First-principles data

| Formula | Space group | System | Theory | Remark | Result |
|---|---|---|---|---|---|
| clean Si-Co-Si trilayer-terminated CoSi₂(111) | - | N atom (bonded to 2 C and Zr, and to Si of the surface; one of 3 alike) of intact adsorbed ZrCp(NMe2)3, at a coverage of 0.91/nm² | r2SCAN ΔSCF on r2SCAN+rVV10 geometries | its lab check passed, but had no case like this | core-level N 1s binding energy (from the Fermi level, calibrated to one measured line) 398.97 eV |
| diamond (C) | - | substitutional Al dopant (Al_C), defect charge +1, spin moment 2 μ_B, phonon-electron scattering not included | r2SCAN + T-matrix and Boltzmann transport | this method missed its lab check on dopants that give free carriers; leaves out scattering by the defect's spin or reorientation; rough, as its spin state depends on the k-points; sensitive to a small gap between the defect's levels | lattice thermal conductivity at 300 K (1e17 defects/cm³) 2320 W/(m K); lattice thermal conductivity at 300 K (1e18 defects/cm³) 2170 W/(m K); lattice thermal conductivity at 300 K (1e19 defects/cm³) 1500 W/(m K); lattice thermal conductivity at 300 K (1e20 defects/cm³) 632 W/(m K); lattice thermal conductivity at 300 K (1e21 defects/cm³) 225 W/(m K) |
| Si₂ON₂ | Cmc2₁ | substitutional Cd on the Si site (Cd_Si) | DD-RSH-CAM | a further charge may be stable; the carriers may be the host's own; a charge may not be stable | highest stable charge 4 e |
| amorphous InGaZnO4 (cooled at 270 K/ps) | - | Ga atom (with a share of the trapped electrons; neighbours O at 1.84, 1.96 and 1.99 Å; nearest metal Ga at 2.46 Å; 3.64 Å from the defect) at interstitial H (charge -1; as a hydroxyl; nearest metals Zn at 2.6 Å, In at 2.6 Å, In at 2.7 Å, Ga at 3.0 Å and In at 3.4 Å) | HSE06 ΔSCF on r2SCAN geometries | not checked against measurements; a learned potential made the glass; metals trap two of the electrons, and in HSE06 such forms are almost never as stable as charge +1; without the cell's charged background, about 0.2 eV higher per unit of positive charge | core-level Ga 2p binding-energy shift (relative to its element's mean in the defect-free film) 0.05 eV |
| polar orthorhombic (Pca21) Hf₀.₅Zr₀.₅O₂ with Ca on 6.25% of the cation sites and compensating vacancies on 3.12% of the O sites | - | fully relaxed, one Hf₁₅Zr₁₅Ca₂O₆₂ SQS, uniform shift-across (SA) switching path through Pbcm, O passing through the cation planes | DFT-PBEsol | not checked against measurements | switching barrier 142.2 meV per formula unit; energy of the reversed state relative to the start, with the dopants left in place 1.1 meV per formula unit; spontaneous polarization (half the charge switched along c) 63.9 μC/cm² |
| cubic In₂O₃ | - | vacancy-assisted diffusion of substitutional C on O sites, path: the lowest for long-range travel, charge 0 | DFT-PBEsol | depends on the cell's size; a rival form or path lies close; not checked against measurements | migration volume (positive if pressure raises the barrier) 1.6 Å³; slope of the migration barrier with tensile biaxial strain in the (001) plane (minimum over orientations) -172 meV/%; slope of the migration barrier with tensile biaxial strain in the (001) plane (maximum over orientations) 95 meV/%; slope of the migration barrier with tensile strain under uniaxial stress along [110] (minimum over orientations) -80 meV/%; slope of the migration barrier with tensile strain under uniaxial stress along [110] (maximum over orientations) 59 meV/% |
| Σ33 (441)[1-10] symmetric tilt grain boundary in rock-salt MgO | - | - | DFT-PBEsol | not checked against measurements | grain boundary energy 2.094 J/m² |
| gas-phase reaction B(OiPr)3 + HF → BF(OiPr)2 + iPrOH | - | - | transition-state theory on PBE0-D3(BJ) | not checked against measurements; the barrier from the reactants' complex may be much higher | log10 of the rate per molecule in s⁻¹ under 100 Pa of the co-reactant (200 °C) -4.4; log10 of the rate per molecule in s⁻¹ under 100 Pa of the co-reactant (300 °C) -3.2; log10 of the rate per molecule in s⁻¹ under 100 Pa of the co-reactant (400 °C) -2.3 |